[r2SCAN molecular dynamics] hydroxylated wurtzite ZnO(0001), with 5.6 bridging OH per nm², recoil ejection of OH from the surface, single trajectory, recoil energy 4.499 eV, whole OH group kicked along the outward surface normal, 3 O–Zn bonds to the surface, group's O atom 0.96 Å below the topmost atom, 1.08 nm² cell, 0 K: rise of the OH (at 7.74 fs) = 0.54 Å, rise of the OH (at 16.45 fs) = 1.06 Å, rise of the OH (at 25.45 fs) = 1.52 Å, rise of the OH (at 37.45 fs) = 2.03 Å, rise of the OH (at 50.95 fs) = 2.51 Å